Simulation summary

| formula | symmetry | system | method | mean outward shift of the defect site's first shell of neighbours [Å] | largest shift of a host atom [Å] |
|---|---|---|---|---|---|
| trigonal Hg3SeTe2 | No. 156 | neutral Hg-on-Se antisite defect (site 2 of 2), 36-atom cell | DFT (r2SCAN) | 0.198 | 0.493 |
| ScRhCuSi2 | I-4m2 | neutral Si-on-Cu antisite, 25-atom cell | DFT (r2SCAN) | 0.086 | 0.095 |